First-principles data

- amorphous In-Ga-Zn-O (In:Ga:Zn = 2:2:1), Ga atom (neighbours O at 1.85, 1.86, 1.86 and 1.90 Å; nearest metal In at 2.82 Å; 2.33 Å from the defect) at interstitial H (charge 0; as H on metal; nearest metals In at 2.3 Å, Ga at 2.3 Å, In at 2.4 Å, Ga at 2.4 Å and Ga at 2.9 Å): HSE06 on r2SCAN geometries (remark: a learned potential made the glass; this method's Ga and In couplings were 30 to 70% too small in two measured radicals; the isotropic part lacks core polarization; this form is never the stable one in HSE06) isotropic hyperfine parameter for ⁶⁹Ga -65.2 MHz, principal value of A(⁶⁹Ga) with the smallest magnitude -63.0 MHz, principal ⁶⁹Ga hyperfine coupling constant of intermediate magnitude -65.8 MHz, ⁶⁹Ga hyperfine principal value (largest in magnitude) -66.6 MHz
- amorphous In-Ga mixed oxide with a molar In-to-Ga ratio of 2:1, Ga atom (neighbours O at 1.82, 1.84, 1.85 and 1.88 Å; nearest metal In at 3.05 Å; 4.75 Å from the defect) at an O vacancy (charge +1; the missing O was bonded to 2 In and 2 Ga; nearest metals Ga at 1.8 Å, In at 2.5 Å, Ga at 2.6 Å, In at 2.8 Å and Ga at 3.4 Å): HSE06 on r2SCAN geometries (remark: not checked against measurements; a learned potential made the glass; it may ionize in a larger cell; this method's Ga and In couplings were 30 to 70% too small in two measured radicals; the isotropic part lacks core polarization; this form is never the stable one in HSE06) isotropic hyperfine parameter for ⁶⁹Ga 105 MHz, principal value of A(⁶⁹Ga) with the smallest magnitude 101 MHz, principal ⁶⁹Ga hyperfine coupling constant of intermediate magnitude 102 MHz, ⁶⁹Ga hyperfine principal value (largest in magnitude) 111 MHz
- amorphous In-Ga-Zn-O (In:Ga:Zn = 1:1:4), metal with the most spin at an O vacancy (charge +1): r2SCAN meta-GGA (remark: not checked against measurements; a learned potential made the glass; this method's Ga and In couplings were 30 to 70% too small in two measured radicals; the isotropic part lacks core polarization; such forms are almost never the stable ones; some sites may ionize in a larger cell) isotropic ⁶⁹Ga hyperfine coupling (mean over 9 sites where that is Ga) 1619 MHz, isotropic ⁶⁹Ga hyperfine coupling (lowest of 9 sites where that is Ga) 949 MHz, isotropic ⁶⁹Ga hyperfine coupling (highest of 9 sites where that is Ga) 2328 MHz, scatter (1σ) of the isotropic ⁶⁹Ga hyperfine coupling (over 9 sites where that is Ga) 420 MHz
- amorphous In-Ga-Zn-O (In:Ga:Zn = 1:4:1), Ga atom (neighbours O at 1.83, 1.88, 1.89 and 1.90 Å; nearest metal Zn at 2.94 Å; 2.71 Å from the defect) at interstitial H (charge 0; as H on metal; nearest metals Zn at 1.7 Å, Ga at 2.1 Å, Ga at 2.6 Å, Ga at 2.7 Å and Ga at 3.1 Å): r2SCAN meta-GGA (remark: a learned potential made the glass; this method's Ga and In couplings were 30 to 70% too small in two measured radicals; the isotropic part lacks core polarization; this form is never the stable one in HSE06) isotropic hyperfine parameter for ⁶⁹Ga -23.3 MHz, principal value of A(⁶⁹Ga) with the smallest magnitude -22.7 MHz, principal ⁶⁹Ga hyperfine coupling constant of intermediate magnitude -23.0 MHz, ⁶⁹Ga hyperfine principal value (largest in magnitude) -24.0 MHz
- amorphous In-Ga mixed oxide with a molar In-to-Ga ratio of 1:5, Ga atom (neighbours O at 1.88, 1.90, 1.97, 1.98 and 2.04 Å; nearest metal Ga at 2.89 Å; 2.86 Å from the defect) at interstitial H (charge 0; as H on metal; nearest metals Ga at 2.2 Å, Ga at 2.9 Å, In at 3.1 Å, Ga at 3.3 Å and Ga at 3.3 Å): LAK on r2SCAN geometries (remark: a learned potential made the glass; the structure isn't a minimum in HSE06; the isotropic part lacks core polarization; this form is never the stable one in HSE06) isotropic hyperfine parameter for ⁶⁹Ga -12.8 MHz, principal value of A(⁶⁹Ga) with the smallest magnitude -12.0 MHz, principal ⁶⁹Ga hyperfine coupling constant of intermediate magnitude -13.0 MHz, ⁶⁹Ga hyperfine principal value (largest in magnitude) -13.3 MHz
- amorphous Ga-Zn mixed oxide with a molar Ga-to-Zn ratio of 5:1, Ga atom (neighbours O at 1.86, 1.89, 1.93, 1.98 and 2.14 Å; nearest metal Ga at 2.73 Å; 2.39 Å from the defect) at an O vacancy holding two H (charge +1; as two H on metals; the missing O was bonded to 2 Ga and 2 Zn; nearest metals Ga at 2.0 Å, Zn at 2.0 Å, Zn at 2.3 Å, Ga at 2.4 Å and Ga at 3.3 Å): HSE06 on r2SCAN geometries (remark: a learned potential made the glass; this method's Ga and In couplings were 30 to 70% too small in two measured radicals; the isotropic part lacks core polarization; this form is never the stable one in HSE06) isotropic hyperfine parameter for ⁶⁹Ga -62.6 MHz, principal value of A(⁶⁹Ga) with the smallest magnitude -61.2 MHz, principal ⁶⁹Ga hyperfine coupling constant of intermediate magnitude -62.0 MHz, ⁶⁹Ga hyperfine principal value (largest in magnitude) -64.7 MHz
- amorphous In-Ga-Zn-O (In:Ga:Zn = 1:3:6), Ga atom (neighbours O at 1.81, 1.85, 1.90 and 1.92 Å; nearest metal In at 2.91 Å; 2.73 Å from the defect) at interstitial H (charge 0; as H on metal; nearest metals Zn at 1.8 Å, Zn at 2.4 Å, Ga at 2.7 Å, Ga at 2.8 Å and In at 3.3 Å): LAK on r2SCAN geometries (remark: a learned potential made the glass; the structure isn't a minimum in HSE06; the isotropic part lacks core polarization; this form is never the stable one in HSE06) isotropic hyperfine parameter for ⁶⁹Ga -26.3 MHz, principal value of A(⁶⁹Ga) with the smallest magnitude -25.6 MHz, principal ⁶⁹Ga hyperfine coupling constant of intermediate magnitude -25.9 MHz, ⁶⁹Ga hyperfine principal value (largest in magnitude) -27.3 MHz
- Ga2O3 with an amorphous structure, Ga atom (neighbours O at 1.89, 1.93, 1.96, 1.96 and 2.00 Å; nearest metal Ga at 2.89 Å; 5.22 Å from the defect) at an O vacancy holding two H (charge +1; as one H on metal and a hydroxyl; the missing O was bonded to 3 Ga; nearest metals Ga at 2.0 Å, Ga at 2.2 Å, Ga at 2.6 Å, Ga at 2.7 Å and Ga at 2.9 Å): r2SCAN meta-GGA (remark: not checked against measurements; a learned potential made the glass; this method's Ga and In couplings were 30 to 70% too small in two measured radicals; the isotropic part lacks core polarization; this form is never the stable one in HSE06) isotropic hyperfine parameter for ⁶⁹Ga 86.1 MHz, principal value of A(⁶⁹Ga) with the smallest magnitude 82.5 MHz, principal ⁶⁹Ga hyperfine coupling constant of intermediate magnitude 82.6 MHz, ⁶⁹Ga hyperfine principal value (largest in magnitude) 93.3 MHz
- amorphous In-Ga-Zn oxide (In:Ga:Zn = 1:3:2), Ga atom (neighbours O at 1.83, 1.85 and 1.90 Å; nearest metal Ga at 3.10 Å; 1.89 Å from the defect) with the most spin in its sphere at an O vacancy (charge +1; the missing O was bonded to 3 Ga; nearest metals Ga at 1.9 Å, Ga at 1.9 Å, Ga at 2.1 Å, Ga at 3.5 Å and Ga at 3.6 Å): r2SCAN meta-GGA (remark: not checked against measurements; a learned potential made the glass; this method's Ga and In couplings were 30 to 70% too small in two measured radicals; the isotropic part lacks core polarization; this form is never the stable one in HSE06) isotropic hyperfine parameter for ⁶⁹Ga 2938 MHz, principal value of A(⁶⁹Ga) with the smallest magnitude 2861 MHz, principal ⁶⁹Ga hyperfine coupling constant of intermediate magnitude 2862 MHz, ⁶⁹Ga hyperfine principal value (largest in magnitude) 3091 MHz
- amorphous Ga-Zn mixed oxide with a molar Ga-to-Zn ratio of 1:1, Ga atom (neighbours O at 1.84, 1.85 and 1.87 Å; nearest metal Zn at 2.58 Å; 1.48 Å from the defect) with the most spin in its sphere at an O vacancy (charge +1; the missing O was bonded to 2 Ga and 1 Zn; nearest metals Ga at 1.5 Å, Ga at 2.0 Å, Zn at 2.1 Å, Ga at 3.3 Å and Ga at 3.4 Å): HSE06 on r2SCAN geometries (remark: not checked against measurements; a learned potential made the glass; this method's Ga and In couplings were 30 to 70% too small in two measured radicals; the isotropic part lacks core polarization; this form is never the stable one in HSE06) isotropic hyperfine parameter for ⁶⁹Ga 1458 MHz, principal value of A(⁶⁹Ga) with the smallest magnitude 1377 MHz, principal ⁶⁹Ga hyperfine coupling constant of intermediate magnitude 1381 MHz, ⁶⁹Ga hyperfine principal value (largest in magnitude) 1617 MHz
- InGaZnO4 with an amorphous structure, Ga atom (neighbours O at 1.81, 1.84, 1.85 and 1.89 Å; nearest metal Ga at 2.92 Å; 4.47 Å from the defect) at an O vacancy (charge +1; the missing O was bonded to 1 Ga and 2 Zn; nearest metals Zn at 1.8 Å, Ga at 1.8 Å, Zn at 2.3 Å, Zn at 2.6 Å and Zn at 3.2 Å): r2SCAN meta-GGA (remark: not checked against measurements; a learned potential made the glass; it may ionize in a larger cell; this method's Ga and In couplings were 30 to 70% too small in two measured radicals; the isotropic part lacks core polarization; this form is never the stable one in HSE06) isotropic hyperfine parameter for ⁶⁹Ga 100 MHz, principal value of A(⁶⁹Ga) with the smallest magnitude 96.0 MHz, principal ⁶⁹Ga hyperfine coupling constant of intermediate magnitude 97.0 MHz, ⁶⁹Ga hyperfine principal value (largest in magnitude) 106 MHz
- amorphous In-Ga-Zn-O (In:Ga:Zn = 5:1:6), Ga atom (neighbours O at 1.82, 1.84 and 1.95 Å; nearest metal Zn at 2.69 Å; 2.47 Å from the defect) with the most spin in its sphere at an O vacancy holding one H (charge 0; as H on metal; the missing O was bonded to 3 In and 1 Ga; nearest metals In at 2.2 Å, Ga at 2.5 Å, In at 2.7 Å, In at 2.9 Å and Zn at 3.4 Å): LAK on r2SCAN geometries (remark: not checked against measurements; a learned potential made the glass; it may ionize in a larger cell; the isotropic part lacks core polarization; this form is never the stable one in HSE06) isotropic hyperfine parameter for ⁶⁹Ga 1268 MHz, principal value of A(⁶⁹Ga) with the smallest magnitude 1205 MHz, principal ⁶⁹Ga hyperfine coupling constant of intermediate magnitude 1210 MHz, ⁶⁹Ga hyperfine principal value (largest in magnitude) 1388 MHz
- amorphous In-Ga mixed oxide with a molar In-to-Ga ratio of 1:2, Ga atom (neighbours O at 1.81, 1.82 and 1.91 Å; nearest metal Ga at 3.18 Å; 1.68 Å from the defect) with the most spin in its sphere at an O vacancy (charge +1; the missing O was bonded to 2 In and 1 Ga; nearest metals Ga at 1.7 Å, In at 2.0 Å, In at 2.3 Å, Ga at 3.4 Å and Ga at 3.4 Å): r2SCAN meta-GGA (remark: not checked against measurements; a learned potential made the glass; this method's Ga and In couplings were 30 to 70% too small in two measured radicals; the isotropic part lacks core polarization; this form is never the stable one in HSE06) isotropic hyperfine parameter for ⁶⁹Ga 1318 MHz, principal value of A(⁶⁹Ga) with the smallest magnitude 1259 MHz, principal ⁶⁹Ga hyperfine coupling constant of intermediate magnitude 1261 MHz, ⁶⁹Ga hyperfine principal value (largest in magnitude) 1434 MHz
- amorphous Ga-Zn mixed oxide with a molar Ga-to-Zn ratio of 2:1, Ga atom (neighbours O at 1.84, 1.90 and 1.91 Å; nearest metal Ga at 2.82 Å; 1.92 Å from the defect) with the most spin in its sphere at an O vacancy holding one H (charge 0; as H on metal; the missing O was bonded to 3 Ga; nearest metals Ga at 1.7 Å, Ga at 1.9 Å, Ga at 2.2 Å, Zn at 3.1 Å and Ga at 3.1 Å): r2SCAN meta-GGA (remark: not checked against measurements; a learned potential made the glass; this method's Ga and In couplings were 30 to 70% too small in two measured radicals; the isotropic part lacks core polarization; this form is never the stable one in HSE06) isotropic hyperfine parameter for ⁶⁹Ga 2458 MHz, principal value of A(⁶⁹Ga) with the smallest magnitude 2390 MHz, principal ⁶⁹Ga hyperfine coupling constant of intermediate magnitude 2391 MHz, ⁶⁹Ga hyperfine principal value (largest in magnitude) 2591 MHz
- amorphous In-Ga-Zn-O (In:Ga:Zn = 3:1:2), Ga atom (neighbours O at 1.85, 1.94, 1.97, 1.99 and 2.04 Å; nearest metal Ga at 2.84 Å; 4.25 Å from the defect) at an O vacancy holding one H (charge 0; as H on metal; the missing O was bonded to 3 In and 1 Ga; nearest metals Zn at 1.7 Å, Ga at 1.8 Å, In at 2.5 Å, Zn at 2.9 Å and Zn at 3.5 Å): r2SCAN meta-GGA (remark: not checked against measurements; a learned potential made the glass; this method's Ga and In couplings were 30 to 70% too small in two measured radicals; the isotropic part lacks core polarization; this form is never the stable one in HSE06) isotropic hyperfine parameter for ⁶⁹Ga 51.9 MHz, principal value of A(⁶⁹Ga) with the smallest magnitude 50.0 MHz, principal ⁶⁹Ga hyperfine coupling constant of intermediate magnitude 50.4 MHz, ⁶⁹Ga hyperfine principal value (largest in magnitude) 55.3 MHz
- amorphous In-Ga-Zn-O (In:Ga:Zn = 2:1:1), Ga atom (neighbours O at 1.82, 1.83, 1.88 and 2.10 Å; H at 1.74 Å; nearest metal Ga at 2.98 Å; 1.74 Å from the defect) at an O vacancy holding two H (charge +1; as two H on metals; the missing O was bonded to 1 In, 1 Ga and 2 Zn; nearest metals In at 1.8 Å, Zn at 2.2 Å, Zn at 2.2 Å, Ga at 2.3 Å and Zn at 3.5 Å): r2SCAN meta-GGA (remark: a learned potential made the glass; the structure isn't a minimum in HSE06; this method's Ga and In couplings were 30 to 70% too small in two measured radicals; the isotropic part lacks core polarization; this form is never the stable one in HSE06) isotropic hyperfine parameter for ⁶⁹Ga -60.7 MHz, principal value of A(⁶⁹Ga) with the smallest magnitude -36.4 MHz, principal ⁶⁹Ga hyperfine coupling constant of intermediate magnitude -71.7 MHz, ⁶⁹Ga hyperfine principal value (largest in magnitude) -73.9 MHz
- amorphous In-Ga oxide (In:Ga = 1:1), Ga atom (neighbours O at 1.82, 1.84, 1.86 and 2.20 Å; nearest metal Ga at 2.89 Å; 2.19 Å from the defect) at an O vacancy (charge +1; the missing O was bonded to 3 Ga; nearest metals Ga at 1.9 Å, Ga at 2.2 Å, Ga at 2.2 Å, Ga at 3.3 Å and In at 3.3 Å): HSE06 on r2SCAN geometries (remark: not checked against measurements; a learned potential made the glass; it may ionize in a larger cell; this method's Ga and In couplings were 30 to 70% too small in two measured radicals; the isotropic part lacks core polarization; this form is never the stable one in HSE06) isotropic hyperfine parameter for ⁶⁹Ga 198 MHz, principal value of A(⁶⁹Ga) with the smallest magnitude 189 MHz, principal ⁶⁹Ga hyperfine coupling constant of intermediate magnitude 189 MHz, ⁶⁹Ga hyperfine principal value (largest in magnitude) 218 MHz
- amorphous In-Ga-Zn oxide (In:Ga:Zn = 2:1:2), Ga atom (neighbours O at 1.85, 1.86, 1.89 and 1.89 Å; nearest metal In at 3.02 Å; 2.02 Å from the defect) at an O vacancy (charge +1; the missing O was bonded to 1 In and 2 Ga; nearest metals Ga at 1.6 Å, Ga at 2.0 Å, In at 2.5 Å, Zn at 3.4 Å and Zn at 3.5 Å): r2SCAN meta-GGA (remark: not checked against measurements; a learned potential made the glass; the structure isn't a minimum in HSE06; it may ionize in a larger cell; this method's Ga and In couplings were 30 to 70% too small in two measured radicals; the isotropic part lacks core polarization; this form is never the stable one in HSE06) isotropic hyperfine parameter for ⁶⁹Ga -12.0 MHz, principal value of A(⁶⁹Ga) with the smallest magnitude -3.8 MHz, principal ⁶⁹Ga hyperfine coupling constant of intermediate magnitude -15.9 MHz, ⁶⁹Ga hyperfine principal value (largest in magnitude) -16.4 MHz
- amorphous In-Ga-Zn-O (In:Ga:Zn = 4:1:1), Ga atom (neighbours O at 1.83, 1.84, 1.84 and 1.89 Å; nearest metal Zn at 2.98 Å; 2.34 Å from the defect) at interstitial H (charge 0; as H on metal; nearest metals Zn at 1.8 Å, Zn at 2.3 Å, Zn at 2.3 Å, Ga at 2.3 Å and Ga at 2.5 Å): r2SCAN meta-GGA (remark: a learned potential made the glass; the structure isn't a minimum in HSE06; this method's Ga and In couplings were 30 to 70% too small in two measured radicals; the isotropic part lacks core polarization; this form is never the stable one in HSE06) isotropic hyperfine parameter for ⁶⁹Ga -47.6 MHz, principal value of A(⁶⁹Ga) with the smallest magnitude -45.7 MHz, principal ⁶⁹Ga hyperfine coupling constant of intermediate magnitude -47.9 MHz, ⁶⁹Ga hyperfine principal value (largest in magnitude) -49.3 MHz
- amorphous In-Ga-Zn oxide (In:Ga:Zn = 3:2:1), Ga atom (neighbours O at 1.85, 1.86 and 1.90 Å; nearest metal Ga at 3.03 Å; 2.02 Å from the defect) with the most spin in its sphere at an O vacancy holding two H (charge +1; as H2; the missing O was bonded to 2 In, 1 Ga and 1 Zn; nearest metals Ga at 2.0 Å, Zn at 2.6 Å, In at 2.8 Å, In at 3.1 Å and In at 3.6 Å): HSE06 on r2SCAN geometries (remark: not checked against measurements; a learned potential made the glass; it may ionize in a larger cell; this method's Ga and In couplings were 30 to 70% too small in two measured radicals; the isotropic part lacks core polarization; this form is never the stable one in HSE06) isotropic hyperfine parameter for ⁶⁹Ga 2793 MHz, principal value of A(⁶⁹Ga) with the smallest magnitude 2716 MHz, principal ⁶⁹Ga hyperfine coupling constant of intermediate magnitude 2719 MHz, ⁶⁹Ga hyperfine principal value (largest in magnitude) 2945 MHz
- amorphous In-Ga-Zn-O (In:Ga:Zn = 1:2:1), Ga atom (neighbours O at 1.87, 1.91 and 1.92 Å; nearest metal Zn at 2.99 Å; 1.64 Å from the defect) with the most spin in its sphere at an O vacancy (charge +1; the missing O was bonded to 2 Ga and 1 Zn; nearest metals Ga at 1.6 Å, Zn at 2.6 Å, Ga at 2.7 Å, Ga at 2.9 Å and Ga at 3.1 Å): LAK on r2SCAN geometries (remark: not checked against measurements; a learned potential made the glass; the isotropic part lacks core polarization; this form is never the stable one in HSE06) isotropic hyperfine parameter for ⁶⁹Ga 3287 MHz, principal value of A(⁶⁹Ga) with the smallest magnitude 3210 MHz, principal ⁶⁹Ga hyperfine coupling constant of intermediate magnitude 3211 MHz, ⁶⁹Ga hyperfine principal value (largest in magnitude) 3440 MHz